r2SCAN+rVV10 run on Rb₂CaZnAs₂ in Ibam finished: electrons per atom (filled shells, Rb 4p) = 6.0, band centre from the valence band top (filled shells, Rb 4p) = -11.96 eV, electrons per atom (filled shells, Zn 3d) = 10, band centre from the valence band top (filled shells, Zn 3d) = -6.43 eV, electrons per atom (filled shells, As 4s) = 1.8, band centre from the valence band top (filled shells, As 4s) = -9.55 eV
r²SCAN run on CuAl₂ in Pnma finished: electrons per atom (filled shells, Cu 3d) = 9.7, band centre from the Fermi level (filled shells, Cu 3d) = -4.36 eV, electrons per atom (filled shells, Al 3p) = 2.3, band centre from the Fermi level (filled shells, Al 3p) = -4.34 eV
r2SCAN+rVV10 run on C14H10O4S2 in C2/c finished: electrons per atom (filled shells, S 3p) = 3.8, band centre from the valence band top (filled shells, S 3p) = -3.23 eV
r2SCAN+rVV10 run on GdCl₃·6H₂O in P2/c finished: electrons per atom (filled shells, Gd 5d) = 1.1, band centre from the valence band top (filled shells, Gd 5d) = -2.72 eV, electrons per atom (filled shells, Gd 4f) = 7.0, band centre from the valence band top (filled shells, Gd 4f) = -2.16 eV, electrons per atom (filled shells, O 2p) = 5.0, band centre from the valence band top (filled shells, O 2p) = -3.56 eV
r²SCAN run on ScCoGe₃ in Cmmm finished: electrons per atom (filled shells, Sc 3d) = 1.8, band centre from the Fermi level (filled shells, Sc 3d) = -2.04 eV, electrons per atom (filled shells, Co 3d) = 8.1, band centre from the Fermi level (filled shells, Co 3d) = -1.86 eV, electrons per atom (filled shells, Ge 4s) = 1.4, band centre from the Fermi level (filled shells, Ge 4s) = -9.05 eV
r2SCAN+rVV10 run on Y₄SiTe₃ in P2/c finished: electrons per atom (filled shells, Y 4d) = 2.1, band centre from the Fermi level (filled shells, Y 4d) = -3.12 eV, electrons per atom (filled shells, Si 3p) = 3.3, band centre from the Fermi level (filled shells, Si 3p) = -2.12 eV, electrons per atom (filled shells, Te 5s) = 1.6, band centre from the Fermi level (filled shells, Te 5s) = -12.58 eV
r²SCAN run on paraelectric LiNbO3 in R-3c finished: electrons per atom (filled shells, Nb 4d) = 2.5, band centre from the valence band top (filled shells, Nb 4d) = -3.44 eV, electrons per atom (filled shells, O 2p) = 4.9, band centre from the valence band top (filled shells, O 2p) = -1.92 eV
r²SCAN run on RbMnZnH6 in P-6m2 finished: electrons per atom (filled shells, H 1s) = 1.4, band centre from the valence band top (filled shells, H 1s) = -4.90 eV
r2SCAN+rVV10 run on MgSb₂Te₄ in C2/m finished: electrons per atom (filled shells, Sb 5s) = 2.0, band centre from the valence band top (filled shells, Sb 5s) = -8.82 eV, electrons per atom (filled shells, Sb 5p) = 2.7, electrons per atom (filled shells, Te 5s) = 1.9, band centre from the valence band top (filled shells, Te 5s) = -11.07 eV, electrons per atom (filled shells, Te 5p) = 4.5
r²SCAN run on Y₈C₃OSe₃ in R3̄m finished: electrons per atom (filled shells, Y 4d) = 1.8, band centre from the Fermi level (filled shells, Y 4d) = -2.85 eV, electrons per atom (filled shells, C 2p) = 3.4, band centre from the Fermi level (filled shells, C 2p) = -2.18 eV, electrons per atom (filled shells, O 2p) = 5.0, band centre from the Fermi level (filled shells, O 2p) = -5.47 eV
r²SCAN run on Ni₂IrS₄ in Imma finished: electrons per atom (filled shells, Ni 3d) = 8.6, band centre from the Fermi level (filled shells, Ni 3d) = -2.42 eV, electrons per atom (filled shells, Ir 5d) = 7.5, band centre from the Fermi level (filled shells, Ir 5d) = -3.29 eV, electrons per atom (filled shells, S 3p) = 4.5, band centre from the Fermi level (filled shells, S 3p) = -4.46 eV
r²SCAN run on Rh₂ZnSn in Fm3̄m finished: electrons per atom (filled shells, Rh 4d) = 8.6, band centre from the Fermi level (filled shells, Rh 4d) = -3.00 eV, electrons per atom (filled shells, Zn 3d) = 10, band centre from the Fermi level (filled shells, Zn 3d) = -7.84 eV, electrons per atom (filled shells, Sn 5s) = 1.3, band centre from the Fermi level (filled shells, Sn 5s) = -9.19 eV
r2SCAN+rVV10 run on Ba₈Sb₃PI₄ in R3̄m finished: electrons per atom (filled shells, Ba 5p) = 6.0, band centre from the valence band top (filled shells, Ba 5p) = -13.24 eV, electrons per atom (filled shells, Sb 5s) = 1.8, band centre from the valence band top (filled shells, Sb 5s) = -7.29 eV, electrons per atom (filled shells, Sb 5p) = 5.0, band centre from the valence band top (filled shells, Sb 5p) = -0.47 eV
r²SCAN run on Sr₃NiAg in C2/m finished: electrons per atom (filled shells, Ni 3d) = 9.1, band centre from the Fermi level (filled shells, Ni 3d) = -1.68 eV, electrons per atom (filled shells, Ag 4d) = 9.9, band centre from the Fermi level (filled shells, Ag 4d) = -5.00 eV
r²SCAN run on KYTi₂O₆ in C2/c finished: electrons per atom (filled shells, O 2p) = 4.9, band centre from the valence band top (filled shells, O 2p) = -1.59 eV
r²SCAN run on Ra₂EuWO₆ in Fm3̄m finished: electrons per atom (filled shells, Eu 5d) = 1.0, band centre from the Fermi level (filled shells, Eu 5d) = -5.19 eV, electrons per atom (filled shells, Eu 4f) = 6.7, band centre from the Fermi level (filled shells, Eu 4f) = -0.17 eV, electrons per atom (filled shells, W 5d) = 3.1, band centre from the Fermi level (filled shells, W 5d) = -6.73 eV